Calculated properties

1. trigonal Zr$_{3}$NbAl$_{2}$C$_{2}$ (P3m1), (0001) in-plane biaxial strain of +2%: MN12-SX computed band gap E$_{g}$ 0.00 eV